Al4Sb3As in Amm2 (+0.8% biaxial strain in the (001) plane) was studied in PBE+D3, where its energy relative to the unstrained cell equals 0.980 meV/atom and its mean in-plane stress, positive in tension equals 0.680 GPa. Within PET-MAD-S 1.6 (machine-learned potential), hexagonal Cl3CsMg in P63/mmc, hexagonal (+1.5% axial strain in the [0001] direction) is found to have a volume of 29.0 Å³/atom.